Computed values

We ran r2SCAN+rVV10 on Pb2ZrO5 (P21/c, no. 14) and found that its mean atomic volume is 14.3 A^3/atom.